DFT results

[r2SCAN] AuCu₄Sn (F-43m), Si-on-Sn substitution, 1 in 4: average bond length at the dopant site (16 nearest neighbors) = 2.945 Å, relative change in mean atomic volume = -0.388 %
[r2SCAN] SrPt₃P (C2/m), La-on-Sr substitution, 1 in 6 (remark: doubtful: the cells may differ in a second way, such as a distortion that only some of them made, so their differences needn't come from the stated change): average bond length at the dopant site (16 nearest neighbors) = 3.253 Å, relative change in mean atomic volume = 0.445 %
[r2SCAN] In₆Al₇ (R-3m), Pb-on-In substitution (16-fold site), 1 in 24: average bond length at the dopant site (16 nearest neighbors) = 3.380 Å, relative change in mean atomic volume = 0.727 %
[r2SCAN] C15 TiCo2 (Fd-3m), As substituting for Ti, 1 in 8 (remark: doubtful: the cells may be in different spin or electronic states, so their differences needn't come from the stated change): average bond length at the dopant site (16 nearest neighbors) = 2.808 Å